First-principles data

At the rVV10 level, monoclinic indium monoselenide (space group C2/m) (+1.5% biaxial strain in the (100) plane) (remark: doubtful: it relaxed to a cell whose proportions differ from the given one's by over 8%) shows a calculated minimum vertical band gap of 0.891 eV. As measured, unstrained InSe (rhombohedral, R3m) has a smallest direct gap of 1.35 eV.
At the LDA level, orthorhombic AlAs6Ga2In3 (space group Pmm2) (remark: doubtful: the gap is so narrow that the bands may be crossed or inverted) shows a calculated minimum vertical band gap of 0.025 eV.